DFT results

We ran HSE06 ΔSCF on r2SCAN+rVV10 geometries on a surface Hf atom (bonded to 4 O, and to O of the adsorbate; 0.8 Å below the adsorbate-free surface's top heavy atom) beside intact adsorbed acetylacetone (enol) on pristine monoclinic HfO<sub>2</sub>(001) (adsorbate coverage of 0.95 per nm²) (remark: its lab check passed, but had no case like this; the surface is metastable, as it has a lower form; its calibration, in a metal, may not carry over; at best metastable, as a reacted form is lower; a bond of the surface opens; less sure for a transition metal in a compound) and found that its core-level Hf 4f7/2 binding energy (from the vacuum level of the adsorbate-free surface, calibrated to one measured line) is 21.87 eV.